First-principles data

cubic S$_{2}$Si (Pa-3) was studied in PBE+D3(BJ), where its density equals 3.328 g/cm^3, its mean NN distance equals 2.327 Å, its unit-cell edge length a equals 5.688 Å and its shortest interatomic distance involving Si equals 2.327 Å. Experimentally, S2Si (orthorhombic, Ibam) has a density of 2.04 g/cm³.